Relaxed structures from a DFT study of the reaction O-H* + ZnEt2 → O-ZnEt* + C2H6 (first ligand exchange) on hydroxylated hexagonal La2O3(0001), with 10.0 OH per nm²

They can include metastable forms and reference structures, such as a clean host or a free molecule. Learned potentials proposed many of the starting structures, and made any amorphous part.

A slab (C4H22La36O60Zn), relaxed in r2SCAN+rVV10 with the first 45 atoms held:
123
Lattice="11.7859 0 0 -5.893 10.2069 0 0 0 30" pbc="T T F"
O 1.963 1.134 6
O 5.891 1.134 6
O 9.82 1.134 6
O -0.001 4.536 6
O 3.927 4.536 6
O 7.856 4.536 6
O -1.966 7.938 6
O 1.963 7.938 6
O 5.891 7.938 6
La -0.001 2.267 6.603
La 3.928 2.267 6.603
La 7.856 2.267 6.603
La -1.965 5.67 6.603
La 1.963 5.67 6.603
La 5.892 5.67 6.603
La -3.93 9.072 6.603
La -0.001 9.072 6.603
La 3.928 9.072 6.603
O 3.926 0 8.106
O 7.855 0 8.106
O 11.784 0 8.106
O 1.962 3.402 8.106
O 5.891 3.402 8.106
O 9.82 3.402 8.106
O -0.002 6.805 8.106
O 3.926 6.805 8.106
O 7.855 6.805 8.106
La 1.96 1.131 9.585
La 5.888 1.131 9.585
La 9.817 1.131 9.585
La -0.005 4.533 9.585
La 3.924 4.533 9.585
La 7.853 4.533 9.585
La -1.969 7.936 9.585
La 1.96 7.936 9.585
La 5.888 7.936 9.585
O -0.004 2.265 10.241
O 3.924 2.265 10.241
O 7.853 2.265 10.241
O -1.968 5.668 10.241
O 1.96 5.668 10.241
O 5.889 5.668 10.241
O -3.933 9.07 10.241
O -0.004 9.07 10.241
O 3.924 9.07 10.241
O 5.873 1.055 12.013
O 1.884 1.159 12.044
O 9.895 1.177 12.041
O 5.887 7.933 11.959
O 3.965 4.573 12.109
O 7.785 4.564 12.081
O -1.897 7.869 12.099
O 1.944 7.921 12.133
O -0.006 4.555 12.252
La 3.894 2.223 12.676
La 7.855 2.212 12.693
La 2.033 5.654 12.75
La 5.89 5.776 12.727
La -3.937 9.049 12.717
La -0.007 9.082 12.67
La 3.993 9.113 12.743
La -0.009 2.256 12.8
La -2.069 5.636 12.758
O 5.833 2.796 14.205
O -5.66 9.868 14.23
O 3.665 0.124 14.346
O 2.434 3.186 14.334
O -4.015 7.072 14.259
O 4.05 7.294 14.302
O 8.144 0.26 14.405
O 9.187 3.24 14.352
H 5.868 3.668 14.676
O 0.044 8.698 15.018
O -1.612 5.842 15.139
O 1.727 5.838 15.122
O 5.827 5.201 15.235
O -0.112 2.345 15.417
La 1.863 1.142 15.582
La 5.927 7.774 15.73
La 5.842 0.801 15.755
La 3.671 4.594 15.84
La 8.062 4.734 15.798
La 9.565 1.446 15.941
La 2.125 8.036 15.882
La -1.95 7.978 15.995
La 0.023 4.61 16.164
O 3.911 2.243 16.718
O 7.272 2.575 16.745
O 4.419 9.465 16.715
O -4.043 9.28 16.791
O 3.911 6.679 17.198
O 7.92 6.587 17.321
O 0.086 6.901 17.302
O 1.726 10.006 17.328
O -1.953 3.655 17.365
H 4.184 2.226 17.648
H 4.04 9.33 17.591
O -1.127 9.727 17.559
H 7.395 2.366 17.677
H -4.13 9.114 17.733
H 0.372 1.14 17.829
O 1.973 4.286 17.772
H 1.066 9.885 18.024
H -1.832 10.166 18.045
H 4.054 6.625 18.147
H 2.052 5.12 18.248
H 0.01 7.313 18.168
H -2.133 3.693 18.308
H 7.897 6.601 18.281
H 5.174 4.151 18.436
C 0.711 1.473 18.819
Zn 2.34 2.607 18.908
H -0.096 2.144 19.147
C 4.871 4.114 19.491
H -4.255 9.831 19.566
H 4.735 1.965 19.686
H 4.274 5.012 19.681
H 5.768 9.825 19.678
C 0.763 0.258 19.753
C 4.087 2.843 19.832
H 5.795 4.22 20.072
H 0.85 0.567 20.797
H 3.875 2.833 20.908

A slab (C4H22La36O60Zn), relaxed in r2SCAN+rVV10 with the first 45 atoms held:
123
Lattice="11.7859 0 0 -5.893 10.2069 0 0 0 30" pbc="T T F"
O 1.963 1.134 6
O 5.891 1.134 6
O 9.82 1.134 6
O -0.001 4.536 6
O 3.927 4.536 6
O 7.856 4.536 6
O -1.966 7.938 6
O 1.963 7.938 6
O 5.891 7.938 6
La -0.001 2.267 6.603
La 3.928 2.267 6.603
La 7.856 2.267 6.603
La -1.965 5.67 6.603
La 1.963 5.67 6.603
La 5.892 5.67 6.603
La -3.93 9.072 6.603
La -0.001 9.072 6.603
La 3.928 9.072 6.603
O 3.926 0 8.106
O 7.855 0 8.106
O 11.784 0 8.106
O 1.962 3.402 8.106
O 5.891 3.402 8.106
O 9.82 3.402 8.106
O -0.002 6.805 8.106
O 3.926 6.805 8.106
O 7.855 6.805 8.106
La 1.96 1.131 9.585
La 5.888 1.131 9.585
La 9.817 1.131 9.585
La -0.005 4.533 9.585
La 3.924 4.533 9.585
La 7.853 4.533 9.585
La -1.969 7.936 9.585
La 1.96 7.936 9.585
La 5.888 7.936 9.585
O -0.004 2.265 10.241
O 3.924 2.265 10.241
O 7.853 2.265 10.241
O -1.968 5.668 10.241
O 1.96 5.668 10.241
O 5.889 5.668 10.241
O -3.933 9.07 10.241
O -0.004 9.07 10.241
O 3.924 9.07 10.241
O 5.887 1.052 12.032
O 1.891 1.172 12.036
O 9.88 1.167 12.043
O 5.89 7.914 11.955
O 3.974 4.58 12.087
O 7.805 4.584 12.094
O -1.929 7.898 12.112
O 1.918 7.903 12.118
O 0.004 4.543 12.274
La -0.009 9.067 12.641
La 3.897 2.233 12.676
La 7.876 2.233 12.685
La -2.031 5.64 12.74
La 2.04 5.652 12.749
La 5.884 5.767 12.72
La -3.995 9.105 12.744
La 3.987 9.098 12.747
La -0.005 2.207 12.858
O 5.877 2.859 14.144
O 5.879 9.865 14.104
O 9.301 3.252 14.317
O -3.995 7.24 14.344
O 4.02 7.177 14.291
O 3.662 0.252 14.421
O 2.524 3.235 14.356
O 8.084 0.283 14.47
H 5.906 3.697 14.668
O -0.021 8.673 14.998
O -1.645 5.885 15.123
O 1.669 5.881 15.132
O 5.924 5.24 15.249
O 0.023 2.304 15.441
La 5.871 0.796 15.62
La 5.876 7.837 15.722
La 3.716 4.746 15.798
La 8.128 4.76 15.803
La 2.148 1.424 15.905
La 9.704 1.469 15.884
La -2.077 8.044 15.904
La 2.04 8.037 15.932
La 0.021 4.629 16.153
O 4.115 9.383 16.634
O 4.527 2.601 16.731
O 7.406 2.505 16.79
O -4.418 9.475 16.785
H 6.523 2.841 17.028
O -1.913 3.724 17.323
O -3.847 6.715 17.267
O 3.863 6.654 17.281
O 0.005 6.964 17.313
O -1.68 10.031 17.329
O 1.954 3.61 17.375
O 1.289 9.868 17.525
H -4.045 9.262 17.646
H 4.056 9.311 17.594
H 4.392 2.41 17.666
H 0.517 9.454 17.932
H 4.43 0.058 18.236
H 9.564 3.405 18.177
H 7.921 6.624 18.224
H 3.908 6.691 18.24
H 2.157 3.629 18.314
H -0.025 7.02 18.273
H 10.456 1.122 18.413
Zn 7.685 1.372 18.662
H 5.912 4.016 18.706
C 9.638 1.142 19.149
H 5.161 1.658 19.387
H 3.464 9.18 19.417
C 6.131 2.069 19.714
C 6.051 3.603 19.714
H 9.919 1.977 19.806
C 3.822 10.055 19.976
H 6.976 4.043 20.101
H 5.232 4.003 20.327
H 4.831 9.823 20.336
H 6.223 1.729 20.753
H 3.173 10.117 20.855

A slab (C4H22La36O60Zn), relaxed in r2SCAN+rVV10 with the first 45 atoms held:
123
Lattice="11.7859 0 0 -5.893 10.2069 0 0 0 30" pbc="T T F"
O 1.963 1.134 6
O 5.891 1.134 6
O 9.82 1.134 6
O -0.001 4.536 6
O 3.927 4.536 6
O 7.856 4.536 6
O -1.966 7.938 6
O 1.963 7.938 6
O 5.891 7.938 6
La -0.001 2.267 6.603
La 3.928 2.267 6.603
La 7.856 2.267 6.603
La -1.965 5.67 6.603
La 1.963 5.67 6.603
La 5.892 5.67 6.603
La -3.93 9.072 6.603
La -0.001 9.072 6.603
La 3.928 9.072 6.603
O 3.926 0 8.106
O 7.855 0 8.106
O 11.784 0 8.106
O 1.962 3.402 8.106
O 5.891 3.402 8.106
O 9.82 3.402 8.106
O -0.002 6.805 8.106
O 3.926 6.805 8.106
O 7.855 6.805 8.106
La 1.96 1.131 9.585
La 5.888 1.131 9.585
La 9.817 1.131 9.585
La -0.005 4.533 9.585
La 3.924 4.533 9.585
La 7.853 4.533 9.585
La -1.969 7.936 9.585
La 1.96 7.936 9.585
La 5.888 7.936 9.585
O -0.004 2.265 10.241
O 3.924 2.265 10.241
O 7.853 2.265 10.241
O -1.968 5.668 10.241
O 1.96 5.668 10.241
O 5.889 5.668 10.241
O -3.933 9.07 10.241
O -0.004 9.07 10.241
O 3.924 9.07 10.241
O 5.883 1.046 12.02
O 1.889 1.164 12.041
O 9.883 1.169 12.044
O 5.887 7.926 11.958
O 3.973 4.574 12.092
O 7.79 4.578 12.087
O -1.923 7.894 12.119
O 1.932 7.906 12.129
O 0.006 4.556 12.256
La 3.903 2.223 12.673
La 7.862 2.227 12.683
La -2.046 5.635 12.737
La 5.883 5.775 12.73
La -3.982 9.089 12.747
La -0.003 9.069 12.657
La -0.008 2.235 12.814
La 2.048 5.649 12.755
La 3.992 9.102 12.754
O 5.854 2.818 14.167
O 5.951 9.861 14.179
O 2.515 3.211 14.339
O 9.254 3.263 14.307
O -4.033 7.173 14.318
O 4.045 7.223 14.3
O 3.653 0.2 14.426
O 8.104 0.287 14.452
H 5.89 3.665 14.679
O 0.019 8.692 15.014
O 1.72 5.84 15.142
O -1.649 5.881 15.105
O 5.88 5.203 15.255
O -0.031 2.345 15.364
La 5.884 0.803 15.69
La 5.886 7.818 15.731
La 2.016 1.363 15.783
La 3.702 4.648 15.847
La 8.103 4.748 15.781
La 9.687 1.453 15.857
La -2.036 8.03 15.916
La 2.07 8.007 15.944
La 0.007 4.642 16.161
O 4.277 2.365 16.727
O 7.472 2.446 16.684
O 4.167 9.377 16.671
O -4.215 9.412 16.838
O -1.925 3.731 17.335
O 3.889 6.605 17.274
O -3.852 6.682 17.29
O 0.051 6.893 17.281
O 1.866 3.551 17.378
H 7.067 2.666 17.535
O -1.253 9.721 17.507
H 4.034 9.352 17.625
O 1.422 9.773 17.617
H 4.232 2.329 17.688
H -4.103 8.992 17.697
H 0.5 9.583 17.893
H 9.596 3.432 18.209
H 7.975 6.507 18.235
H 3.889 6.701 18.229
H -0.011 7.204 18.189
H -1.774 10.164 18.18
H 2.018 3.513 18.326
H 10.636 1.208 18.425
H 6.188 3.953 18.624
Zn 7.935 1.055 18.831
C 9.905 1.01 19.222
H 5.437 1.618 19.287
H 4.227 10.179 19.523
C 6.359 3.553 19.634
C 6.386 2.016 19.675
H 7.305 3.98 19.981
H -1.672 2.987 20.157
H 5.567 3.988 20.256
C 10.244 1.928 20.406
H 6.4 1.709 20.729
H -0.51 1.813 20.757
H 9.588 1.735 21.259

A slab (C4H22La36O60Zn), relaxed in r2SCAN+rVV10 with the first 45 atoms held:
123
Lattice="11.7859 0 0 -5.893 10.2069 0 0 0 30" pbc="T T F"
O 1.963 1.134 6
O 5.892 1.134 6
O 9.82 1.134 6
O -0.001 4.536 6
O 3.927 4.536 6
O 7.856 4.536 6
O -1.966 7.938 6
O 1.963 7.938 6
O 5.892 7.938 6
La -0.001 2.267 6.603
La 3.928 2.267 6.603
La 7.856 2.267 6.603
La -1.965 5.67 6.603
La 1.963 5.67 6.603
La 5.892 5.67 6.603
La -3.93 9.072 6.603
La -0.001 9.072 6.603
La 3.928 9.072 6.603
O 3.926 0 8.106
O 7.855 0 8.106
O 11.784 0 8.106
O 1.962 3.402 8.106
O 5.891 3.402 8.106
O 9.82 3.402 8.106
O -0.002 6.805 8.106
O 3.926 6.805 8.106
O 7.855 6.805 8.106
La 1.96 1.131 9.585
La 5.888 1.131 9.585
La 9.817 1.131 9.585
La -0.005 4.533 9.585
La 3.924 4.533 9.585
La 7.853 4.533 9.585
La -1.969 7.936 9.585
La 1.96 7.936 9.585
La 5.888 7.936 9.585
O -0.004 2.265 10.241
O 3.924 2.265 10.241
O 7.853 2.265 10.241
O -1.968 5.668 10.241
O 1.96 5.668 10.241
O 5.889 5.668 10.241
O -3.933 9.07 10.241
O -0.004 9.07 10.241
O 3.924 9.07 10.241
O 5.884 1.045 12.026
O 1.893 1.174 12.027
O 9.882 1.182 12.049
O 5.893 7.927 11.955
O 3.981 4.567 12.098
O 7.794 4.567 12.082
O -1.927 7.889 12.141
O 1.919 7.898 12.11
O 0.001 4.558 12.277
La 3.9 2.217 12.69
La 7.861 2.222 12.685
La -2.053 5.622 12.746
La 5.884 5.777 12.715
La -3.99 9.111 12.743
La 0.002 9.067 12.659
La 3.975 9.102 12.745
La 0.011 2.231 12.824
La 2.052 5.656 12.753
O 5.881 2.779 14.205
O 5.846 9.873 14.178
O 9.225 3.237 14.344
O 4.034 7.188 14.262
O -4.015 7.294 14.344
O 3.595 0.189 14.428
O 2.53 3.211 14.355
O 8.156 0.186 14.461
H 5.919 3.661 14.659
O 0.007 8.677 15.012
O -1.695 5.822 15.125
O 1.696 5.887 15.137
O 5.944 5.199 15.195
O 0.027 2.356 15.356
La 5.868 7.803 15.7
La 5.864 0.81 15.752
La 9.772 1.383 15.789
La 3.729 4.681 15.8
La -2.054 7.991 15.835
La 2.09 1.363 15.902
La 8.099 4.648 15.897
La 2.07 8.017 15.949
La 0.026 4.623 16.139
O 7.577 2.324 16.724
O 4.371 2.503 16.733
O 4.011 9.404 16.957
O -5.018 9.73 17.076
O 3.99 6.597 17.174
O -3.909 6.805 17.186
O -0.021 6.977 17.293
O -1.939 9.98 17.282
O 1.905 3.605 17.376
O -1.874 3.751 17.378
H 4.876 9.564 17.384
O 1.133 9.821 17.574
H 7.653 2.096 17.659
H 4.243 2.364 17.675
H -4.492 9.455 17.835
H 0.483 9.201 17.933
H -3.924 6.814 18.148
H 3.911 6.957 18.062
H -1.762 10.029 18.225
H 9.762 3.4 18.261
H 2.085 3.648 18.319
H 0.01 6.94 18.255
H 10.265 1.562 18.768
Zn 2.796 9.691 18.871
H 2.123 7.133 19.022
C 9.466 1.233 19.452
H 8.722 2.046 19.471
C 2.46 7.91 19.724
H 4.523 7.188 19.995
H 1.59 8.072 20.378
C 3.61 7.357 20.578
H 10.863 0.348 20.879
C 10.078 1.11 20.856
H 3.373 6.406 21.071
H 10.522 2.042 21.226
H 3.886 8.065 21.363
H 9.326 0.801 21.587

A slab (C2H16La36O60Zn), relaxed in r2SCAN+rVV10 with the first 45 atoms held:
115
Lattice="11.7859 0 0 -5.893 10.2069 0 0 0 30" pbc="T T F"
O 1.963 1.134 6
O 5.891 1.134 6
O 9.82 1.134 6
O -0.001 4.536 6
O 3.927 4.536 6
O 7.856 4.536 6
O -1.966 7.938 6
O 1.963 7.938 6
O 5.891 7.938 6
La -0.001 2.267 6.603
La 3.928 2.267 6.603
La 7.856 2.267 6.603
La -1.965 5.67 6.603
La 1.963 5.67 6.603
La 5.892 5.67 6.603
La -3.93 9.072 6.603
La -0.001 9.072 6.603
La 3.928 9.072 6.603
O 3.926 0 8.106
O 7.855 0 8.106
O 11.784 0 8.106
O 1.962 3.402 8.106
O 5.891 3.402 8.106
O 9.82 3.402 8.106
O -0.002 6.805 8.106
O 3.926 6.805 8.106
O 7.855 6.805 8.106
La 1.96 1.131 9.585
La 5.888 1.131 9.585
La 9.817 1.131 9.585
La -0.005 4.533 9.585
La 3.924 4.533 9.585
La 7.853 4.533 9.585
La -1.969 7.936 9.585
La 1.96 7.936 9.585
La 5.888 7.936 9.585
O -0.004 2.265 10.241
O 3.924 2.265 10.241
O 7.853 2.265 10.241
O -1.968 5.668 10.241
O 1.96 5.668 10.241
O 5.889 5.668 10.241
O -3.933 9.07 10.241
O -0.004 9.07 10.241
O 3.924 9.07 10.241
O 5.886 7.925 11.947
O 5.886 1.038 12.013
O 1.902 1.165 12.019
O 9.887 1.196 12.035
O 4.005 4.559 12.08
O 7.788 4.568 12.083
O -1.931 7.892 12.172
O 1.903 7.89 12.153
O -0.012 4.568 12.254
La 3.915 2.221 12.672
La 7.854 2.215 12.681
La -2.059 5.623 12.743
La 5.889 5.78 12.734
La -4.011 9.107 12.72
La 0 9.079 12.708
La 3.969 9.113 12.732
La 0.02 2.252 12.788
La 2.062 5.613 12.761
O 5.896 2.767 14.2
O 2.444 3.263 14.221
O 5.847 9.894 14.201
O 9.217 3.26 14.339
O -4.079 7.221 14.306
O 4.055 7.254 14.294
O 3.576 0.103 14.396
O 8.21 0.152 14.387
H 5.911 3.646 14.661
O 1.724 5.849 15.12
O -1.689 5.882 15.147
O -0.02 8.71 15.114
O -0.028 2.395 15.31
O 5.897 5.172 15.25
La 9.756 1.358 15.724
La 5.843 7.807 15.734
La -2.198 8.068 15.737
La 2.039 1.39 15.776
La 2.102 8.016 15.844
La 5.751 0.875 15.901
La 3.718 4.509 15.876
La 8.091 4.669 15.87
La 0.022 4.628 16.094
O 4.069 2.271 16.56
O 7.543 2.35 16.738
O -4.295 9.434 16.82
O 4.147 9.434 16.891
O 3.915 6.62 17.227
O 7.924 6.686 17.256
O -1.876 3.649 17.384
O 1.789 3.68 17.42
O 0.337 6.916 17.528
O -1.441 9.571 17.565
O 1.309 9.717 17.63
H 7.678 2.349 17.691
H -4.115 9.025 17.672
H 4.156 9.011 17.755
H -2.018 10.099 18.122
H 2.074 10.053 18.102
H 2.285 3.328 18.164
H 3.878 6.565 18.186
H -3.697 6.696 18.204
H -1.888 3.601 18.343
H 0.696 6.404 18.264
Zn -0.001 8.645 18.67
H -1.76 6.484 19.796
H -2.641 7.989 20.027
C -1.839 7.367 20.442
C -0.512 8.138 20.499
H 0.253 7.509 20.969
H -0.62 9.008 21.154
H -2.183 7.021 21.423

A slab (C2H16La36O60Zn), relaxed in r2SCAN+rVV10 with the first 45 atoms held:
115
Lattice="11.7859 0 0 -5.893 10.2069 0 0 0 30" pbc="T T F"
O 1.963 1.134 6
O 5.891 1.134 6
O 9.82 1.134 6
O -0.001 4.536 6
O 3.927 4.536 6
O 7.856 4.536 6
O -1.966 7.938 6
O 1.963 7.938 6
O 5.891 7.938 6
La -0.001 2.267 6.603
La 3.928 2.267 6.603
La 7.856 2.267 6.603
La -1.965 5.67 6.603
La 1.963 5.67 6.603
La 5.892 5.67 6.603
La -3.93 9.072 6.603
La -0.001 9.072 6.603
La 3.928 9.072 6.603
O 3.926 0 8.106
O 7.855 0 8.106
O 11.784 0 8.106
O 1.962 3.402 8.106
O 5.891 3.402 8.106
O 9.82 3.402 8.106
O -0.002 6.805 8.106
O 3.926 6.805 8.106
O 7.855 6.805 8.106
La 1.96 1.131 9.585
La 5.888 1.131 9.585
La 9.817 1.131 9.585
La -0.005 4.533 9.585
La 3.924 4.533 9.585
La 7.853 4.533 9.585
La -1.969 7.936 9.585
La 1.96 7.936 9.585
La 5.888 7.936 9.585
O -0.004 2.265 10.241
O 3.924 2.265 10.241
O 7.853 2.265 10.241
O -1.968 5.668 10.241
O 1.96 5.668 10.241
O 5.889 5.668 10.241
O -3.933 9.07 10.241
O -0.004 9.07 10.241
O 3.924 9.07 10.241
O 5.877 1.047 12.014
O 1.895 1.165 12.037
O 9.888 1.181 12.037
O 5.89 7.928 11.956
O 3.979 4.565 12.105
O 7.781 4.574 12.082
O -1.918 7.883 12.127
O 1.937 7.904 12.127
O -0.006 4.563 12.28
La 3.91 2.215 12.684
La 7.852 2.22 12.685
La 5.883 5.782 12.74
La -3.971 9.084 12.744
La 0.003 9.071 12.667
La 3.99 9.11 12.741
La -0.002 2.241 12.795
La -2.07 5.634 12.751
La 2.049 5.648 12.751
O 5.867 2.773 14.213
O 5.986 9.855 14.228
O 2.487 3.192 14.335
O -4.036 7.18 14.325
O 4.062 7.263 14.299
O 3.596 0.129 14.417
O 8.149 0.22 14.37
O 9.182 3.257 14.352
H 5.881 3.643 14.685
O 0.001 8.647 15.007
O 1.729 5.821 15.127
O -1.691 5.855 15.13
O 5.857 5.19 15.247
O -0.088 2.335 15.313
La 1.95 1.306 15.725
La 5.884 7.83 15.743
La 5.915 0.77 15.788
La 9.639 1.397 15.845
La 3.679 4.609 15.866
La 8.061 4.699 15.851
La -2.065 8.012 15.878
La 2.109 8.041 15.883
La -0.001 4.609 16.083
O 4.185 2.295 16.707
O 7.448 2.473 16.76
O 4.346 9.452 16.819
O -4.122 9.411 16.911
O 3.879 6.625 17.236
O 7.917 6.666 17.316
O 0.058 6.93 17.339
O 1.534 9.854 17.315
O -1.864 3.64 17.381
O 1.819 3.557 17.374
H 3.832 9.384 17.634
O -1.289 9.734 17.567
H 7.527 2.137 17.66
H 4.1 2.228 17.663
H -4.148 8.904 17.728
H -2.078 9.996 18.047
H 3.882 6.766 18.186
H 1.923 3.479 18.325
H 9.68 3.579 18.308
H -3.792 6.607 18.272
H 0.013 6.714 18.277
Zn 0.396 9.097 18.587
H -1.791 7.223 19.614
C -0.056 8.347 20.338
H -2.194 8.796 20.278
C -1.531 7.934 20.408
H 0.579 7.478 20.552
H 0.162 9.062 21.138
H -1.801 7.465 21.361

A slab (C2H16La36O60Zn), relaxed in r2SCAN+rVV10 with the first 45 atoms held:
115
Lattice="11.7859 0 0 -5.893 10.2069 0 0 0 30" pbc="T T F"
O 1.963 1.134 6
O 5.891 1.134 6
O 9.82 1.134 6
O -0.001 4.536 6
O 3.927 4.536 6
O 7.856 4.536 6
O -1.966 7.938 6
O 1.963 7.938 6
O 5.891 7.938 6
La -0.001 2.267 6.603
La 3.928 2.267 6.603
La 7.856 2.267 6.603
La -1.965 5.67 6.603
La 1.963 5.67 6.603
La 5.892 5.67 6.603
La -3.93 9.072 6.603
La -0.001 9.072 6.603
La 3.928 9.072 6.603
O 3.926 0 8.106
O 7.855 0 8.106
O 11.784 0 8.106
O 1.962 3.402 8.106
O 5.891 3.402 8.106
O 9.82 3.402 8.106
O -0.002 6.805 8.106
O 3.926 6.805 8.106
O 7.855 6.805 8.106
La 1.96 1.131 9.585
La 5.888 1.131 9.585
La 9.817 1.131 9.585
La -0.005 4.533 9.585
La 3.924 4.533 9.585
La 7.853 4.533 9.585
La -1.969 7.936 9.585
La 1.96 7.936 9.585
La 5.888 7.936 9.585
O -0.004 2.265 10.241
O 3.924 2.265 10.241
O 7.853 2.265 10.241
O -1.968 5.668 10.241
O 1.96 5.668 10.241
O 5.889 5.668 10.241
O -3.933 9.07 10.241
O -0.004 9.07 10.241
O 3.924 9.07 10.241
O 5.889 7.921 11.949
O 5.884 1.042 12.015
O 1.903 1.162 12.023
O 9.887 1.193 12.032
O 4.002 4.559 12.077
O 7.787 4.569 12.085
O -1.931 7.895 12.161
O 1.901 7.892 12.152
O -0.011 4.569 12.264
La 3.912 2.223 12.674
La 7.856 2.216 12.68
La -2.061 5.63 12.738
La 5.885 5.777 12.732
La -4.006 9.102 12.729
La -0.003 9.081 12.705
La 3.97 9.11 12.731
La 0.018 2.25 12.786
La 2.063 5.617 12.763
O 5.899 2.779 14.194
O 2.437 3.271 14.226
O 5.849 9.872 14.203
O 9.226 3.259 14.337
O -4.068 7.22 14.318
O 4.045 7.254 14.294
O 3.58 0.11 14.404
O 8.211 0.156 14.381
H 5.902 3.656 14.66
O -1.695 5.883 15.133
O 1.714 5.856 15.126
O -0.022 8.723 15.106
O -0.032 2.371 15.302
O 5.885 5.177 15.251
La 9.745 1.354 15.73
La 5.845 7.813 15.728
La 2.042 1.386 15.78
La 2.094 8.019 15.841
La -2.172 8.055 15.779
La 5.75 0.885 15.89
La 3.708 4.517 15.886
La 8.085 4.672 15.854
La 0.01 4.609 16.053
O 4.068 2.278 16.56
O 7.535 2.368 16.73
O -4.278 9.425 16.819
O 4.159 9.433 16.892
O 3.893 6.627 17.236
O 7.921 6.675 17.267
O -1.876 3.653 17.372
O 1.765 3.68 17.41
O 0.197 6.965 17.486
O -1.431 9.599 17.604
O 1.327 9.744 17.585
H 7.668 2.359 17.683
H -4.108 9.031 17.68
H 4.147 8.99 17.745
H 2.09 10.07 18.067
H -1.993 10.163 18.14
H 2.229 3.356 18.186
H 0.426 6.415 18.246
H 3.832 6.569 18.194
H -3.759 6.652 18.222
H -1.872 3.61 18.332
Zn 0.012 8.686 18.671
H -0.91 6.246 20.333
H 0.844 6.219 20.433
C -0.016 8.229 20.585
C -0.052 6.715 20.826
H -0.889 8.69 21.06
H 0.851 8.657 21.1
H -0.111 6.447 21.887

A slab (C2H16La36O60Zn), relaxed in r2SCAN+rVV10 with the first 45 atoms held:
115
Lattice="11.7859 0 0 -5.893 10.2069 0 0 0 30" pbc="T T F"
O 1.963 1.134 6
O 5.892 1.134 6
O 9.82 1.134 6
O -0.001 4.536 6
O 3.927 4.536 6
O 7.856 4.536 6
O -1.966 7.938 6
O 1.963 7.938 6
O 5.892 7.938 6
La -0.001 2.267 6.603
La 3.928 2.267 6.603
La 7.856 2.267 6.603
La -1.965 5.67 6.603
La 1.963 5.67 6.603
La 5.892 5.67 6.603
La -3.93 9.072 6.603
La -0.001 9.072 6.603
La 3.928 9.072 6.603
O 3.926 0 8.106
O 7.855 0 8.106
O 11.784 0 8.106
O 1.962 3.402 8.106
O 5.891 3.402 8.106
O 9.82 3.402 8.106
O -0.002 6.805 8.106
O 3.926 6.805 8.106
O 7.855 6.805 8.106
La 1.96 1.131 9.585
La 5.888 1.131 9.585
La 9.817 1.131 9.585
La -0.005 4.533 9.585
La 3.924 4.533 9.585
La 7.853 4.533 9.585
La -1.969 7.936 9.585
La 1.96 7.936 9.585
La 5.888 7.936 9.585
O -0.004 2.265 10.241
O 3.924 2.265 10.241
O 7.853 2.265 10.241
O -1.968 5.668 10.241
O 1.96 5.668 10.241
O 5.889 5.668 10.241
O -3.933 9.07 10.241
O -0.004 9.07 10.241
O 3.924 9.07 10.241
O 5.886 7.925 11.947
O 5.886 1.038 12.013
O 1.902 1.164 12.019
O 9.887 1.196 12.035
O 4.005 4.558 12.081
O 7.789 4.568 12.083
O -1.931 7.893 12.175
O 1.903 7.89 12.154
O -0.012 4.569 12.253
La 3.914 2.22 12.672
La 7.854 2.215 12.68
La -2.058 5.622 12.742
La 5.888 5.78 12.733
La -4.011 9.107 12.72
La 0 9.079 12.709
La 3.968 9.113 12.731
La 0.02 2.252 12.788
La 2.062 5.614 12.76
O 5.896 2.763 14.201
O 2.445 3.259 14.223
O 5.842 9.895 14.2
O 9.217 3.258 14.339
O -4.08 7.223 14.307
O 4.055 7.25 14.293
O 3.574 0.103 14.398
O 8.21 0.152 14.384
H 5.912 3.642 14.661
O 1.72 5.848 15.12
O -1.689 5.882 15.148
O -0.021 8.711 15.115
O -0.027 2.397 15.314
O 5.898 5.171 15.251
La 9.758 1.354 15.721
La 5.841 7.807 15.734
La -2.201 8.068 15.736
La 2.04 1.391 15.778
La 2.1 8.014 15.844
La 5.752 0.874 15.904
La 3.719 4.51 15.874
La 8.092 4.667 15.869
La 0.021 4.628 16.099
O 4.07 2.272 16.562
O 7.547 2.346 16.737
O -4.297 9.432 16.82
O 4.143 9.432 16.891
O 3.913 6.618 17.228
O 7.923 6.685 17.257
O -1.88 3.655 17.387
O 1.793 3.687 17.422
O 0.345 6.915 17.535
O -1.441 9.566 17.566
O 1.309 9.717 17.63
H 7.688 2.348 17.689
H -4.117 9.021 17.67
H 4.153 9.005 17.753
H -2.019 10.091 18.125
H 2.074 10.053 18.1
H 2.289 3.33 18.164
H 3.874 6.559 18.187
H -3.703 6.699 18.205
H -1.883 3.617 18.347
H 0.713 6.404 18.267
Zn 0.001 8.643 18.67
H -1.815 6.534 19.816
H -2.65 8.065 20.039
C -1.865 7.423 20.456
C -0.514 8.151 20.503
H 0.233 7.498 20.967
H -0.59 9.023 21.16
H -2.217 7.092 21.441
